Computed values

Compound & Functional & Remark & KG electrical resistivity at 300 K [uOhm cm] \\
\hline
amorphous W55P24Si21 & r2SCAN & a learned potential made the glass & 226 \\
amorphous La₀.₄₄Ti₀.₂₆Ca₀.₂₄W₀.₀₆ alloy & r2SCAN & a learned potential made the glass; the alloy has partly unmixed & 190 \\
a-Zr₀.₅₁Si₀.₂₉N₀.₂ & r2SCAN & a learned potential made the glass & 250 \\
amorphous Zr₀.₇₈Ni₀.₂₂ alloy & r2SCAN & a learned potential made the glass & 156 \\
a-Ti₀.₆₉N₀.₃₁ & r2SCAN & a learned potential made the glass; some cells are partly ordered & 221 \\
amorphous Zr70B30 & r2SCAN & a learned potential made the glass & 186 \\
a-W₀.₄₉Ni₀.₃N₀.₂₁ & r2SCAN & a learned potential made the glass & 183 \\
amorphous Zr77Ti16B7 & r2SCAN & a learned potential made the glass; some cells are partly ordered & 157 \\
amorphous W₀.₇₁Ni₀.₂₉ alloy & r2SCAN & a learned potential made the glass; some cells are partly ordered & 133 \\
amorphous Mo₀.₄₆Ni₀.₂₇W₀.₂₇ alloy & r2SCAN & a learned potential made the glass & 122 \\
amorphous Cu59B21Pd13Zr7 & r2SCAN & a learned potential made the glass & 151 \\
amorphous Zr₀.₇₆Ni₀.₂₄ alloy & r2SCAN & a learned potential made the glass & 155 \\
amorphous Ca–Mg–La alloy (70 at.% Ca, 20 at.% Mg and 10 at.% La) & r2SCAN & a learned potential made the glass & 110 \\
amorphous Mg₀.₇Cu₀.₂₈₅Au₀.₀₁₅ alloy & r2SCAN & a learned potential made the glass & 69.7 \\
amorphous Ta50Y50 & r2SCAN & a learned potential made the glass & 193 \\
amorphous Zr₀.₆₇Cu₀.₂₈Al₀.₀₅ alloy & r2SCAN & a learned potential made the glass & 165 \\